{"formula": "rhombohedral CuSb2Te", "sg": "R-3m", "xc": "r2SCAN+D4", "atomic volume [Å³/atom]": 28}
{"formula": "orthorhombic Mn8Ir9Au5Al4", "sg": "Amm2", "xc": "r²SCAN", "magnetic moment per atom [μ_B/atom]": 0.0}
{"formula": "A-Nd2O3", "lab value": "Nd2O3 (C-form, Ia-3): optical gap = 4.0 eV (film, 298 K, UV absorption edge)", "xc": "r2SCAN0", "remark": "4f levels left out", "computed min. direct gap [eV]": 6.69}
{"formula": "orthorhombic Ga2ZrO5", "sg": "Cmcm", "xc": "r²SCAN", "atomic volume [Å³/atom]": 12}
{"formula": "BaCaPd4Si4", "sg": "P4/nmm", "xc": "r²SCAN", "ΔHf [eV per atom]": -0.7}
{"formula": "orthorhombic MgPt3In5Te", "sg": "Fmm2", "xc": "GGA-PBEsol", "atomic volume [Å³/atom]": 21}
{"formula": "Hf3Sn7O20", "sg": "P2/m", "xc": "r²SCAN", "ΔHf [eV per atom]": -2.4}
{"formula": "rhombohedral In2Hf8N9", "sg": "R-3m", "xc": "r²SCAN", "crystallographic density Dx [g/cm^3]": 11.79, "energy above the convex hull of competing phases [meV atom⁻¹]": 60, "atomization energy per atom [eV per atom]": 6.85, "N(EF) [per eV per atom]": 0.25}